Computed values

According to r2SCAN, Mn6NiZnSn (space group #156) has a cohesive energy of the solid of 3.27 eV per atom and a density of states at the Fermi energy of 0.59 per eV per atom.